DFT results

| Crystal | Space group | Functional | Birefringence Δn calculated with HSE06 | n (HSE06) |
|---|---|---|---|---|
| Hg2Nb2O6Se | C2 | HSE06, on the structure from r2SCAN, of the electrons alone, at long wavelengths | 0.058 | 2.413 |